Task: estimate the DFT-PBEsol result for the neutral Zn vacancy (V_Zn) (site 1 of 3) in ordered Mg0.25Zn0.75S in P3m1, No. 156 (32-atom simulation cell).
Answer: average displacement of first-nearest-neighbor atoms away from the defect site -0.013 angstrom and maximum change in position of a host atom 0.055 angstrom

Task: estimate the DFT-r2SCAN result for a neutral Se vacancy (site 2 of 3) in Mg2SSe in Cm (36-atom cell).
Answer: average displacement of first-nearest-neighbor atoms away from the defect site -0.280 angstrom and maximum change in position of a host atom 0.345 angstrom

Q: What does DFT-PBEsol give for the neutral O vacancy (V_O) (next to 2 Si) in GeSiN2O in Cm, No. 8 (30-atom simulation cell)?
A: The average displacement of first-nearest-neighbor atoms away from the defect site is -0.236 angstrom and the maximum change in position of a host atom is 0.244 angstrom.

Task: estimate the DFT-PBE result for a neutral Nb-on-Sb antisite in Nb6AlSb in Pm-3 (32-atom cell).
Answer: average displacement of first-nearest-neighbor atoms away from the defect site -0.023 angstrom and maximum change in position of a host atom 0.030 angstrom

Q: What does DFT-PBE give for the neutral Ga vacancy (V_Ga) (site 1 of 3) in Ga7Te10 in R32, No. 155 (34-atom simulation cell)?
A: The average displacement of first-nearest-neighbor atoms away from the defect site is 0.151 angstrom and the maximum change in position of a host atom is 1.430 angstrom.

Q: What does DFT-PBE give for a neutral Te-on-Li antisite (Te_Li) (site 2 of 2) in Li2ZrTeO6 in R3, No. 146 (40-atom simulation cell)?
A: The average displacement of first-nearest-neighbor atoms away from the defect site is 0.158 angstrom and the maximum change in position of a host atom is 0.304 angstrom.

Task: estimate the DFT-PBE result for the neutral Mo vacancy (V_Mo) (site 1 of 2) in ordered W0.5Mo0.5N in P3m1, No. 156 (32-atom simulation cell).
Answer: average displacement of first-nearest-neighbor atoms away from the defect site 0.021 angstrom and maximum change in position of a host atom 0.183 angstrom

Q: What does PBE+D3(BJ) give for a neutral Pt vacancy (site 1 of 5) in Pt5S4Se6 in P1 (30-atom cell)?
A: The average displacement of first-nearest-neighbor atoms away from the defect site is -0.065 angstrom and the maximum change in position of a host atom is 0.441 angstrom.

Q: What does DFT-PBEsol give for the neutral Cs vacancy (V_Cs) in Cs2ScAgCl6 in Fm-3m, No. 225 (30-atom simulation cell)?
A: The average displacement of first-nearest-neighbor atoms away from the defect site is 0.068 angstrom and the maximum change in position of a host atom is 0.107 angstrom.

Q: What does DFT-PBEsol give for a neutral Si-on-Ti antisite (Si_Ti) (site 1 of 2) in La2Ti2SiO9 in C2/m, No. 12 (28-atom simulation cell)?
A: The average displacement of first-nearest-neighbor atoms away from the defect site is -0.138 angstrom and the maximum change in position of a host atom is 0.230 angstrom.

Q: What does DFT-PBEsol give for the neutral Y vacancy (V_Y) in Y2PCl3 in P4/mmm, No. 123 (24-atom simulation cell)?
A: The average displacement of first-nearest-neighbor atoms away from the defect site is 0.062 angstrom and the maximum change in position of a host atom is 0.098 angstrom.

Task: estimate the DFT-PBEsol result for the neutral C vacancy (V_C) in SiC in R3m, No. 160 (54-atom supercell at +2% (111) epitaxial strain).
Answer: average displacement of first-nearest-neighbor atoms away from the defect site -0.009 angstrom and maximum change in position of a host atom 0.186 angstrom

Task: estimate the DFT-PBE result for a neutral P-on-I antisite (P_I) in MgCdPI in P3m1, No. 156 (-1% biaxial epitaxial strain on (0001) (ordered-phase indexing), 36-atom simulation cell).
Answer: average displacement of first-nearest-neighbor atoms away from the defect site -0.546 angstrom and maximum change in position of a host atom 1.204 angstrom

Task: estimate the DFT-PBE result for the neutral Sn vacancy (V_Sn) in ordered Sn0.0625Ge0.8125Si0.125 in P3m1, No. 156 (64-atom simulation cell).
Answer: average displacement of first-nearest-neighbor atoms away from the defect site -0.534 angstrom and maximum change in position of a host atom 0.633 angstrom

Task: estimate the DFT-PBE result for the neutral Ta vacancy (V_Ta) (site 1 of 2) in ZrTa4C5 in C2/m, No. 12 (30-atom simulation cell).
Answer: average displacement of first-nearest-neighbor atoms away from the defect site 0.037 angstrom and maximum change in position of a host atom 0.092 angstrom

Task: estimate the DFT-PBEsol result for the neutral O vacancy (V_O) in SbFeO3 in R3c, No. 161 (30-atom simulation cell).
Answer: average displacement of first-nearest-neighbor atoms away from the defect site 0.133 angstrom and maximum change in position of a host atom 0.353 angstrom

Task: estimate the DFT-PBE result for a neutral As vacancy (next to 3 As, 2 Ta and 3 W) in TaWAs4 in Cm (36-atom cell).
Answer: average displacement of first-nearest-neighbor atoms away from the defect site 0.015 angstrom and maximum change in position of a host atom 0.170 angstrom

Task: estimate the DFT-PBE result for the neutral Nb vacancy (V_Nb) in ordered LiTa0.5Nb0.5O3 in R3, No. 146 (40-atom simulation cell).
Answer: average displacement of first-nearest-neighbor atoms away from the defect site 0.282 angstrom and maximum change in position of a host atom 0.798 angstrom

Task: estimate the DFT-PBEsol result for a neutral Sn-on-Nb antisite (Sn_Nb) in cubic Nb3Sn (32-atom simulation cell).
Answer: average displacement of first-nearest-neighbor atoms away from the defect site 0.051 angstrom and maximum change in position of a host atom 0.106 angstrom

Q: What does DFT (LDA) give for the neutral N vacancy (V_N) (site 2 of 2) in Ta6CN2 in P312, No. 149 (27-atom simulation cell)?
A: The average displacement of first-nearest-neighbor atoms away from the defect site is 0.011 angstrom and the maximum change in position of a host atom is 0.036 angstrom.

Task: estimate the DFT (LDA) result for the neutral Au vacancy (V_Au) (next to 3 Ag, 6 Au and 2 In) in Au3AgIn in P3m1, No. 156 (30-atom simulation cell).
Answer: average displacement of first-nearest-neighbor atoms away from the defect site -0.142 angstrom and maximum change in position of a host atom 0.523 angstrom

Task: estimate the DFT-PBEsol result for the neutral Na vacancy (V_Na) in O3-NaRhO2 (28-atom supercell at -3% (0001) epitaxial strain).
Answer: average displacement of first-nearest-neighbor atoms away from the defect site 0.044 angstrom and maximum change in position of a host atom 0.091 angstrom

Task: estimate the DFT-PBE result for the neutral Cu vacancy (V_Cu) in CuCr2S4 in I4_1/amd, No. 141 (28-atom simulation cell).
Answer: average displacement of first-nearest-neighbor atoms away from the defect site -0.048 angstrom and maximum change in position of a host atom 0.098 angstrom

Task: estimate the rev-vdW-DF2 result for a neutral Te vacancy (site 1 of 4) in SnGe4SeTe4 in Cm (30-atom cell).
Answer: average displacement of first-nearest-neighbor atoms away from the defect site -0.188 angstrom and maximum change in position of a host atom 0.463 angstrom

Q: What does DFT-PBE give for the neutral O vacancy (V_O) (next to 2 Si) in HfSiO4 in Cmmm, No. 65 (24-atom simulation cell)?
A: The average displacement of first-nearest-neighbor atoms away from the defect site is 0.323 angstrom and the maximum change in position of a host atom is 0.359 angstrom.

Q: What does DFT-PBEsol give for the neutral Sc vacancy (V_Sc) in YSc2In2N5 in R-3m, No. 166 (30-atom simulation cell)?
A: The average displacement of first-nearest-neighbor atoms away from the defect site is 0.169 angstrom and the maximum change in position of a host atom is 0.185 angstrom.

Task: estimate the DFT-PBEsol result for a neutral Ge vacancy (site 2 of 5) in Ge7Si in Amm2 (32-atom cell).
Answer: average displacement of first-nearest-neighbor atoms away from the defect site -0.385 angstrom and maximum change in position of a host atom 0.560 angstrom

Task: estimate the DFT-r2SCAN result for a neutral Te vacancy (site 4 of 5) in MgZn4Te5 in Cm (30-atom cell).
Answer: average displacement of first-nearest-neighbor atoms away from the defect site -0.029 angstrom and maximum change in position of a host atom 1.192 angstrom

Q: What does DFT-PBEsol give for a neutral Sb vacancy (site 1 of 4) in GaAl6Sb7 in I-4m2 (28-atom cell)?
A: The average displacement of first-nearest-neighbor atoms away from the defect site is -0.253 angstrom and the maximum change in position of a host atom is 1.209 angstrom.

Task: estimate the DFT (LDA) result for the neutral O vacancy (V_O) (next to 3 Al) in ordered InGa0.5Al0.5O3 in P-6m2, No. 187 (30-atom simulation cell).
Answer: average displacement of first-nearest-neighbor atoms away from the defect site 0.026 angstrom and maximum change in position of a host atom 0.037 angstrom

Task: estimate the DFT-PBEsol result for a neutral W-on-Mo antisite in W2MoN3 in P-6m2 (24-atom cell).
Answer: average displacement of first-nearest-neighbor atoms away from the defect site -0.016 angstrom and maximum change in position of a host atom 0.098 angstrom

Task: estimate the DFT-PBE result for a neutral Hg-on-Cd antisite (Hg_Cd) (next to 3 S and 1 Se) in Cd2HgS2Se in P3m1, No. 156 (24-atom simulation cell).
Answer: average displacement of first-nearest-neighbor atoms away from the defect site 0.030 angstrom and maximum change in position of a host atom 0.046 angstrom